Computed values

CoCuLa₂O₆ (R3̄, no. 148) was studied in r2SCAN+rVV10, where its largest atomic moment equals 0.83 μB, its magnetisation equals 0.21 T and its lead of parallel spins over the best other order equals 46 meV per magnetic atom. Within r2SCAN+rVV10, Pt₂HgI₆ (P2₁/c, no. 14) (non-spin-polarized) is found to have a density of 6.76 g/cm³ and a cohesive energy of 2.59 eV/atom. Ge₄ICl (P3m1, no. 156) was studied in r2SCAN+D4, where its density equals 4.51 g/cm³. Within HSE, YKCs₂Br₆ (Fm3̄m, no. 225) is found to have a calculated least direct gap of 5.59 eV.